Simulation summary

| Crystal | Symmetry | System | Theory | Remark | Result | observed |
|---|---|---|---|---|---|---|
| Fe$_4$MnV | F-43m, cubic | - | r²SCAN | doubtful | bulk modulus 138 GPa | - |
| As$_2$K$_2$Sn | Ibam, orthorhombic | - | GGA-PBEsol | - | transverse speed of sound in a polycrystal 1.428 km/s; elastic Debye temperature 148.4 K | - |
| TaWNb2Si4As4 | I4mm | - | GGA-PBEsol | - | volume 15.6 Å³ per atom | - |
| SSe$_2$ | P2$_1$, monoclinic | -1.2% isotropic strain within the (001) plane | rev-vdW-DF2 | doubtful: it relaxed to a cell whose proportions differ from the given one's by over 8% | hole mass (harmonic mean over directions) 0.591 m_e; energy relative to the unstrained cell 0.866 meV/atom; mean in-plane stress, positive in tension -0.374 GPa | - |
| Ge$_2$HfO$_8$Zr | C2/m, monoclinic | - | GGA-PBEsol | - | hole mass (harmonic mean over directions) 1.670 m_e; shear modulus (Hill average) 111.3 GPa; Young's modulus (Hill average) 286.3 GPa; Poisson's ratio (Hill average) 0.286; longitudinal speed of sound in a polycrystal 7.383 km/s | - |
| C$_{18}$H$_4$F$_4$N$_4$S$_4$ | P-1, triclinic | at a pressure of 1.5 GPa | rVV10 | - | hole mass (harmonic mean over directions) 1.546 m_e | - |
| Cd$_3$Cu$_2$Sn | Cmmm, orthorhombic | - | r²SCAN+SOC | - | density of states within about 0.2 eV of the Fermi level 0.321 states/eV per atom | - |
| In$_2$Mg | I4/mmm, tetragonal | uniaxial [110] strain of +3% | GGA-PBEsol | - | calculated band gap 0.00 eV | - |
| HfO$_4$Si | F-43m, cubic | uniaxial [110] strain of -2.4% | GGA-PBEsol | - | energy relative to the unstrained cell 2.682 meV/atom; uniaxial stress, positive in tension -1.560 GPa | - |
| BSe | R-3m, rhombohedral | at a pressure of 4 GPa | PBEsol+D3 | - | calculated band gap 1.26 eV | - |
| Mo3TaS7Te | Pm | - | r²SCAN+D3(BJ) | - | mean distance from the Ta site to its 6 nearest neighbours 2.443 Å | - |
| Al$_5$As$_2$NSb$_2$ | R3m, rhombohedral | using the Ga$_5$NAs$_2$Sb$_2$ cell parameters | LDA | - | calculated band gap 0.00 eV | - |
| CaO$_5$Sr$_4$ | I4/m, tetragonal | - | PBEsol+D3 | - | volume 15.9 Å³ per atom | - |
| Ag4CdHgBr8 | Amm2 | - | ωB97X | - | calculated band gap 6.91 eV | - |
| Ge$_6$S$_2$Se$_3$Te | P1, triclinic | -3% isotropic strain within the (001) plane | WC | - | calculated band gap 0.00 eV | - |
| Bi5As4Te | Immm | - | LDA | doubtful: it includes the strain energy of another functional's geometry | energy of formation 0.01 eV per atom | - |
| SrCaMgSi7 | P-4m2 | on the lattice of SrCaMgGa7 | LDA | doubtful | density of states within about 0.4 eV of the Fermi level 0.401 states/eV per atom | - |
| AsCd$_3$Cl$_3$ | Pm, monoclinic | - | PET-OMat-S (machine-learned potential) | - | energy of formation -0.85 eV per atom | - |
| Pb$_3$Se$_5$Sn$_2$ | I4/mmm, tetragonal | - | HSE | doubtful: the gap is so narrow that the bands may be crossed or inverted | calculated band gap 0.14 eV | - |
| stannite Cu$_2$GeS$_4$Zn | I-42m, tetragonal | sheared by +4.5% between the [001] and [100] axes | r²SCAN | - | mean distance to the nearest neighbour 2.270 Å; shortest distance from Ge to its first shell of neighbours 2.246 Å; longest distance from Ge to its first shell of neighbours 2.265 Å | - |
| H$_4$Si | C2/c, monoclinic | - | PBEsol+D3(BJ) | - | volume 10.4 Å³ per atom | - |
| HfLiPd$_2$ | Fm-3m, cubic | - | PBEsol+DMFT | - | largest lasting moment of a d shell in the paramagnet 0.017 μB; largest instantaneous moment of a d shell 0.746 μB; mass enhancement of the quasiparticles 1.007 | - |
| VTaCoSi2 | I-4m2 | - | SevenNet-0 (machine-learned potential) | - | lowest optical phonon at the zone centre (negative if imaginary) -157.0 cm⁻¹ | - |
| MgCdS2 | P3m1 | - | GGA-PBEsol | - | mean electron mass 0.19 electron masses | - |
| CuHfIr | Cmcm, orthorhombic | - | HISS | - | density of states within about 0.2 eV of the Fermi level 0.452 states/eV per atom | - |
| La2Pd2Ag | Cmmm | -3% biaxial strain in the (001) plane | r²SCAN | - | volume 23.8 Å³ per atom | - |
| B2 CoFe | Pm-3m | +4.5% biaxial strain in the (110) plane | LDA | - | net moment 2.20 μB per atom | unstrained CoFe (Pm-3m): saturation moment per atom 2.42 μB (ordered alloy) |
| Ca$_3$MgO | Pm-3m, cubic | - | MACE-MPA-0 (machine-learned potential) | - | shear modulus (Hill average) 17.69 GPa; Young's modulus (Hill average) 46.10 GPa; elastic constant C11 46.19 GPa; elastic constant C12 35.26 GPa; elastic constant C44 36.73 GPa; Poisson's ratio (Hill average) 0.302 | - |
| S$_2$Se$_4$Sn$_2$Ta | C2/m, monoclinic | - | HSE06+D3(BJ) | - | density of states within about 0.2 eV of the Fermi level 0.106 states/eV per atom | - |
| Ba3Fe3Si2TaO14 | P321 | spins up-up-down | LC-ωPBE | - | largest spin moment on one atom 4.158 μB; energy relative to the parallel start -18.36 meV per Fe atom | - |
| Al$_2$CoFe$_2$Ga$_2$ | Fmmm, orthorhombic | -4.5% equibiaxial strain in (001), other strain components zero | HSE | - | density of states within about 0.2 eV of the Fermi level 0.164 states/eV per atom | - |
| BaHfS$_4$ | C2/c, monoclinic | - | PBEsol0 | - | calculated band gap 3.48 eV | - |